compound; case; method; remark; result
α-cristobalite SiO2(101) with 4.9 single silanols per nm²; band of the Hf-Cl stretch of Cl bonded to Hf (one mode per cell) at the reacting site after the step O-HfCl3* + H2O → O-HfCl2(OH)* + HCl (earlier: HfCl4 binds at O-H and loses Cl as HCl), 1.6 nm² cell; rev-vdW-DF2; the product may have lower forms; mean length of the stretching bonds 2.344 Å
clean 2×1-reconstructed Si(001) surface; band of the antisymmetric Ge-Si stretch of SiH2 bonded to two Ge (one mode per cell) at the reacting site after the step SiH2(g) → SiH2* (at the two atoms of one dimer (bare Ge and bare Ge)), cell area 2.4 nm²; r2SCAN+rVV10; the product may have lower forms; "mean length of the stretching bonds 2.347 Å; Cartesian force constant between the bond's two atoms (along the bond) 9.0 eV/Å²"